[r²SCAN] tetragonal CaIr4Zn8 (No. 139): volume = 16 Å³ per atom
[r²SCAN] tetragonal Al3Ni12W (No. 123): volume = 11 Å³ per atom
[r2SCAN+rVV10] monoclinic CrCsS4Sn (No. 6): volume = 27 Å³ per atom
[r²SCAN] Rb7Au4H (C2/m): volume = 39 Å³ per atom